Compound  Space group  System  Theory  Remark  Result
RuO4(ads) → RuO3(ads) + O(ads) over O-precovered (12.3 per nm²) Ru/Si-terminated RuSi(110) of the CsCl type  -  A = 0.97 nm²  optB88-vdW//rev-vdW-DF2  the same calculation in rev-vdW-DF2 missed its lab check on clean surfaces' barriers; the surface itself rearranges; the layer rearranges into a higher form than its reference, and a lower one may exist; an adsorbed state may be short-lived; the layer has a lower arrangement that the search missed; the barrier may be too high, as the path starts above the reactants' lowest state; the search may have missed a lower arrangement of the layer; may include a further rebuilding of the surface; an earlier saddle may be higher  energy barrier for the surface reaction from the adsorbed initial state 0.66 eV
zircon-type hafnium(IV) silicate  -  Sc dopant on a Hf site (Sc_{Hf}), charge 0, spin 1/2, about C1 symmetry, nucleus: O with 1 Si at 1.59 Å, 1 Hf at 2.16 Å and 1 Sc at 2.31 Å, 2.52 Å from the atom with the most spin  DD-PBE0 on HSE06 geometries  a lower, rearranged state exists  ¹⁷O A_iso -6.41 MHz; uniaxial hyperfine constant b of the oxygen-17 nucleus (A∥ = a + 2b) -10.2 MHz; ¹⁷O quadrupolar coupling constant CQ 3.41 MHz; net unpaired spin inside the atomic Voronoi polyhedron 0.057 electrons
alpha-quartz GeO2  P3121  F on O's site next to F on O's site, charge +1, spin 1/2, about C1 symmetry, nucleus: O with 3 Ge at 1.82 to 2.08 Å, 2.08 Å from the atom with the most spin  HSE06 hybrid DFT  this charge is never the stable one  integrated p spin density inside the atomic PAW sphere 0.062 electrons
C3H4N2 binding to [Ru(C3H4N2)(H2O)5]²⁺ in water (giving [Ru(C3H4N2)2(H2O)4]²⁺ + H2O)  -  ligand, in any protonation state: pyrazole  PBE0-D3(BJ)/SMD//B3LYP-D4 with 12 explicit outer waters  the same calculation in ωB97M-V/SMD missed its lab check; the method's mean absolute error on like measurements is 3.3 log units  log K for binding at 25 °C 8.1
ordered Hf0.5Zr0.5O2  Pc  Y–Y complex (Y_{Zr}–Y_{Zr}), polar orthorhombic phase, Hf and Zr in alternate (001) planes, charge -1, spin 1/2, about C1 symmetry, nucleus: Zr with 7 O at 1.98 to 2.27 Å, 3.09 Å from the atom with the most spin  PBEsol on HSE06 geometries  this charge is never the stable one  quadrupole interaction constant eQV_zz/h for zirconium-91 26.9 MHz; net unpaired spin inside the atomic Voronoi polyhedron -0.004 electrons
Ga atom at the [1-210]-axis symmetric tilt grain boundary on the (10-12) plane of hcp Ru  -  one solute per 0.69 nm² of boundary area  r2SCAN meta-GGA  this method missed its lab check  segregation energy at the preferred site with respect to the substitutional position in bulk Ru (negative = exothermic) -0.64 eV
N2 on clean In0.5Ga0.5As(110)  -  associative (non-dissociative) adsorption at 0.69 nm⁻²  RPBE-D3//r2SCAN+rVV10  the same calculation in r2SCAN+rVV10 missed its lab check; the alloy is an ordered stand-in  adsorbate binding energy Eb (more negative = stronger binding) -0.12 eV
ordered Ga0.75Al0.25P  P-43m  Na dopant on an Al site (Na_{Al}), ordered alloy  DD-RSH-CAM  this charge state isn't settled  minimum Na–P interatomic distance in charge state -2 2.53 Å; Na dopant offset from the lattice site at q = -2 0.03 Å